[LDA] CrTiHfN3 (Imm2): mean density of states in a window of roughly ±0.2 eV centred on E_F = 0.373 states/eV per atom, spin polarisation near the Fermi level = -20.43 %, maximum atom-resolved spin moment = 1.854 Bohr magnetons